Calculated properties

Formula & Space group & System & Method & Remark & net magnetic moment μ [μB per atom] \\
\hline
rhombohedral Co₃Ge₂S₂ & R-3m & strained +2.25% in shear between [0001] and [1-100] & r2SCAN meta-GGA & - & 0.1 \\
CuF2 & P42/mnm & - & DFT (PBEsol) & not the ground state & 0.0 \\
V2MnSn5Si & C2 & +3.6% biaxial strain in the (001) plane, other dimensions held & DFT (PBEsol) & doubtful & 0.1 \\
tetragonal Hf₂MnFeIr₂Al₂ & P-4m2 & - & r2SCAN+rVV10 & - & 0.6 \\
cubic Cs₂NpCl₆ & Fm-3m & - & DFT-LDA & - & 0.3 \\
tetragonal FeRhPd & P4/nmm & - & LDA (VWN) & - & 1.0 \\
Co4Ag3 & R-3m & +1.5% uniaxial strain along [11-20], other dimensions held & r2SCAN meta-GGA & - & 1.1 \\
rhombohedral Mn₂Cr₃AlS₈ & R-3m & - & DFT (PBEsol) & - & 0.1 \\
hexagonal Gd₆CoTe₂ & P-62m & -3% uniaxial deformation along [0001] & DFT (PBEsol) & - & 5.0 \\
orthorhombic Co₅PdAl₆ & Cmmm & +0.5% uniaxial deformation along [010] & DFT (PBEsol) & - & 0.1 \\
α-NiMoO4 & C2/m & +0.8% biaxial strain in the (100) plane & r2SCAN meta-GGA & - & 0.3 \\
tetragonal Ba₂SrFeSe₆ & I4/m & - & DFT (PBEsol) & - & 0.4 \\